## Y2NiAlO6 [R-3], -2% biaxial strain in the (0001) plane
PBEsol results
density of states within about 0.2 eV of the Fermi level: 0.333 states/eV per atom
spin polarisation near the Fermi level: 100 %
largest spin moment on one atom: 0.731 μB
energy relative to the unstrained cell: 11.29 meV/atom
mean in-plane stress, positive in tension: -8.752 GPa

## Bi2InSbTe6, two-dimensional (2D) nanosheet
PBE results
remark: doubtful
ionization energy: 5.1 eV